crystal; symmetry; system; theory; remark; result
monoclinic hafnium(IV) oxide; P21/c, monoclinic; interstitial Au, charge 0, spin 1/2, about C1 symmetry, nucleus: O with 3 Hf at 2.12 to 2.23 Å and 1 Au at 2.26 Å, 2.26 Å from the atom with the most spin; HSE06 hybrid DFT; this charge is never the stable one; "Fermi contact hyperfine coupling a_iso of ¹⁷O -50.0 MHz; anisotropic ¹⁷O hyperfine coupling constant b (A∥ = a + 2b) -31.7 MHz; eQV_zz/h at the ¹⁷O nucleus -2.72 MHz; quadrupole asymmetry parameter 0.58; net spin within the atom's Voronoi cell 0.184 electrons; PAW-sphere s spin population of the atom 0.007 electrons"
TaSi2; P6222; Cu on Si's site; optB86b-vdW on r2SCAN geometries; not checked against measurements; Cu impurity formation energy, referenced to bulk Cu and bulk Si 0.72 eV
gaseous BH2; -; name: boron dihydride; ωB97M-V//ωB97X-D3(BJ); "not checked against measurements; a ground state's spin is unsure"; "EA_ad 0.27 eV; vertical detachment energy of the anion 0.26 eV"
the gas-phase ion-pair formation e⁻ + MoOF3 → MoF3⁺ + O⁻ + e⁻; -; -; B2GP-PLYP-D3(BJ)//ωB97X-D3(BJ); not checked against measurements; thermochemical onset at 0 K 14.31 eV
interstitial hydrogen in amorphous gallium zinc oxide (Ga:Zn = 2:1); -; model 7 (168 atoms/cell); DD-PBE0 + transition-state theory with r2SCAN prefactors; "a learned potential made the glass; the activation energy is too high, to judge by measurements"; "trap-limited defect diffusivity at 100 °C as log10(D in cm²/s), E_F at the CBM, trapping in charge state -1 -27.7; trap-limited defect diffusivity at 200 °C as log10(D in cm²/s), E_F at the CBM, trapping in charge state -1 -22.3; trap-limited defect diffusivity at 300 °C as log10(D in cm²/s), E_F at the CBM, trapping in charge state -1 -18.6; trap-limited defect diffusivity at 400 °C as log10(D in cm²/s), E_F at the CBM, trapping in charge state -1 -16.0"
gaseous MoOCl(OtBu)⁺; -; doublet, cation of: (tert-butoxo)chlorooxomolybdenum; ωB97X-D3(BJ); -; "Hirshfeld spin population on the Cl atom 0.03; Hirshfeld ρ_spin(OtBu) 0.04"
amorphous SiO2 with 4.1 Si-CH3 per nm²; -; "O atom (in a molecule with no bond to the surface; bonded to P) of intact adsorbed BuPO3H2, coverage 0.69 per nm²"; PBEsol ΔSCF on r2SCAN+rVV10 geometries; "not checked against measurements; one small patch, and a learned potential made the glass"; core-level O 1s binding-energy shift (relative to O bonded to P in gaseous BuPO3H2) -1.38 eV
LiF in its bulk form; Fm-3m; etch reaction LiF(s) + 2 NH3(g) → LiF(NH3)2(g); HSE06-D3(BJ)//r2SCAN+rVV10; only r2SCAN+rVV10 has a lab check's verdict; overall reaction energy per atom removed 1.47 eV